Calculated properties

rev-vdW-DF2 run on unmodified copper (100), ordered monolayer of the thiol C10H5F17S (R-SH → RS* + ½ H2, R = 1H,1H,2H,2H-perfluorodecyl), 2.25 molecules per nm², 1 per cell (remark: without the metal adatoms that real thiolates bind) finished: number of gauche defects in the chains = 0 per cell, average number of molecule–surface bonds = 4 per molecule, mean d(S_mol–Cu_surf) = 2.32 Å
hybrid DFT (HSE06) run on V_Si near the SiO2/Si(001) interface, model 3, 0.6 Å into the Si from interface 2, at a site bonded to 2 O + 2 Si (remark: one site in one model; a metastable level; includes a wider rearrangement of the stack; not converged with the cell's size; this method missed its lab check) finished: ε_vert(-1→-2) − EV(Si) = 1.28 eV, ionic relaxation energy in charge state -2 after a vertical transition from charge state -1 = 0.23 eV, offset ΔQ of the potential energy minima in the configuration coordinate diagram, -1/-2 = 2.6 amu^½ Å
r²SCAN+rVV10 run on bare, unpassivated (110) NiAl, Cl atom (in Cl2Ga; bonded to Ga, and to Al of the surface) of reacted GaCl3 (split into Cl2Ga (on Al and Ni) and Cl (on Al and Ni)), coverage 1.08 per nm² (remark: other products may be lower) finished: bond distance R(Cl–Ga) = 2.34 Å, bond length between adsorbate Cl and surface Al = 2.42 Å, height above the topmost non-hydrogen atom of the adsorbate-free surface = 2.6 Å
r²SCAN ΔSCF run on Mo(110)/a-Al2O3/Mo(110) stack with 6.2 extra O atoms per nm², Mo atom (bonded to 2 O at 2.10 to 2.28 Å, 1 N at 2.11 Å and 4 Mo at 2.77 to 3.27 Å; bonded to the added N; in the electrode's outer plane) at interstitial N (1.3 Å outside the electrode's outer plane) in a stack (remark: atoms' shifts narrowly missed their lab check; one small model of the interface; the stack has a lower, rebuilt form; includes a wider rearrangement of the stack) finished: Mo 3d core-level shift (CLS) referenced to the same atom in the defect-free cell = 0.47 eV
LAK on r²SCAN geometries run on InAs (F-43m) with Se on 3.12% of the As sites (5.6×10²⁰ cm⁻³), periodic array of neutral dopants, at the undoped r2SCAN+rVV10 lattice, no spin-orbit coupling (remark: not checked against measurements) finished: Fermi-surface band velocity as a fraction of the undoped band's, corrected for folding by the dopant superlattice = 0.99, retained spectral weight (unfolded band, Fermi surface) = 94 %, selenium admixture in the band at the Fermi energy = 1.9 %, band weight on replaced host atom (undoped, at FS) = 1.2 %
r²SCAN with semicore states run on amorphous InGaZnO4 (cooled at 3 K/ps), O atom (bonded to 2 Ga and 1 Zn at 1.85 to 1.93 Å), defect-free, quenched sample 7 (remark: such values missed their lab check; a learned potential made the glass) finished: C_Q(¹⁷O) = 3.90 MHz
r²SCAN-D4/SMD//B3LYP-D4 run on H2O + SiH2(GeH3)2 → SiH2(OH)(GeH3) + GeH4 (in water), undissociated molecules at 1 mol/L in pure water, no explicit solvent (remark: checked against only a few measurements) finished: change in Gibbs energy on reaction at 25 °C = -55.2 kJ mol⁻¹
HSE06 on r²SCAN geometries run on non-crystalline In–Ga–Zn oxide with [In]:[Ga]:[Zn] = 1:3:6, Zn atom (neighbours O at 1.87, 2.00, 2.12, 2.18 and 2.33 Å; nearest metal Zn at 2.88 Å; 2.84 Å from the defect) at interstitial H (charge 0; as H on metal; nearest metals Zn at 1.7 Å, Zn at 1.7 Å, Ga at 2.8 Å, Zn at 2.8 Å and Zn at 3.1 Å) (remark: a learned potential made the glass; the structure isn't a minimum in HSE06; the isotropic part lacks core polarization; this form is never the stable one in HSE06) finished: ⁶⁷Zn Fermi contact coupling constant = -4.8 MHz, principal value of A(⁶⁷Zn) with the smallest magnitude = -4.7 MHz, intermediate-magnitude ⁶⁷Zn A-tensor principal component = -4.8 MHz, largest-magnitude principal component of the zinc-67 hyperfine interaction = -5.1 MHz
DFT (PBEsol) run on supported Ni_4 cluster on bare c-TaN(100) with a distorted substrate, lowest form found, unreacted with the surface (remark: the same calculation in r2SCAN+rVV10 missed its lab check; a much lower form may have been missed; a soft, vacancy-free slab, unlike the real crystal; the flat form isn't level) finished: −E_form per atom of the adsorbed cluster, relative to isolated adatoms (positive = stable) = 0.56 eV, binding energy of one atom to the rest of the adsorbed cluster, relative to an isolated adatom (positive if bound) = 0.73 eV, per-atom energy with the bulk metal as zero = 0.94 eV, binding energy per atom relative to free atoms (positive = bound) = 4.52 eV, E_2 + E_2 − EN (adsorbed clusters, N the total number of atoms) = 0.55 eV
r²SCAN ΔSCF on r²SCAN+rVV10 geometries run on TiN(111) with a mixed O/OH termination (O:OH = 2:1) filling all sites of the next N layer, N atom (bonded to 2 H and 2 C) of intact adsorbed HNMe2, coverage 1.08 per nm² (remark: not checked against measurements; an idealized termination; at best metastable, as a reacted form is lower) finished: initial-state part of the N 1s shift (relative to N bonded to H and 2 C in gaseous HNMe2, after adding the adsorbate-free surface's work function) = 2.39 eV
DD-PBE0 on r²SCAN geometries run on single interstitial Pb atom in a-SiO2, mean over cells' lowest sites (remark: not checked against measurements; a learned potential made the glass) finished: (2+/+) CTL above the VBM = 5.17 eV, (+/0) CTL above the VBM = 6.79 eV
HSE06 on r²SCAN+rVV10 geometries run on antipolar orthorhombic (Pbca) HfO2 with Zr on 50% of the cation sites, with the dopants filling adjacent cation planes in turn, normal to the polar phase's b axis, stress-free, Hf16Zr16O64 cell (remark: not checked against measurements) finished: relative energy with respect to the ferroelectric Pca2_1 phase = -10.4 meV per formula unit
r²SCAN+rVV10 run on (2×2)-O/Ru(0001) (0.25 ML, hcp hollow), surface Ru atom (bonded to O and 9 Ru, and to O of the adsorbate; 1.1 Å below the adsorbate-free surface's top heavy atom) beside adsorbed atomic O, coverage 0.99 per nm² (remark: a bond of the surface opens) finished: bond distance R(Ru–O) = 2.01 Å, d_min(Ru–Ru) = 2.60 Å, length of the longest ruthenium–ruthenium bond = 2.85 Å, distance from surface Ru to the bonded O atom of the adsorbate = 2.03 Å
harmonic transition-state theory on r²SCAN+rVV10//rev-vdW-DF2 run on the reaction SiHN(CH3)2* → N(CH3)2* + SiH* on Si-terminated Mo5Si3(110) (remark: the same calculation in rev-vdW-DF2 missed its lab check on barriers) finished: log10(k1/s⁻¹), forward step, T = 200 °C = 0.9, log10(k1/s⁻¹), forward step, T = 300 °C = 2.8, log10(k1/s⁻¹), forward step, T = 400 °C = 4.2, common logarithm of the rate constant of the back reaction in s⁻¹ per site, at 300 °C and unit coverages = 1.2
hybrid DFT (HSE06) run on O interstitial inside the layer of free-standing monolayer 2H-WSe2 (remark: not checked against measurements) finished: defect formation energy in the neutral charge state, with the chemical potential set by O2 gas = 0.15 eV
rev-vdW-DF2//r²SCAN+rVV10 run on amorphous HfO2 with 6.7×10¹⁴ OH/cm², reaction O-H* + Hf(MeCp)2Me(OMe) → O-Hf(MeCp)2(OMe)* + CH4 (Hf(MeCp)2Me(OMe) = methoxo(methyl)bis(methylcyclopentadienyl)hafnium) at a full inhibitor layer of trimethoxy(propyl)silane (bound by Si(nPr)(OMe)3 + H* → SiC5H13O2* + CH4O; 2.5 per nm²), less one molecule per cell,, 1.19 nm² cell (remark: not checked against measurements; a spectator ligand has slipped on or left its metal; one patch of a glass that a learned potential made) finished: TS energy relative to separated reactants = 1.08 eV, activation energy from the adsorbed state = 2.05 eV, change in transition-state energy due to the inhibitor (inhibited − uninhibited, most favorable site on each) = 1.48 eV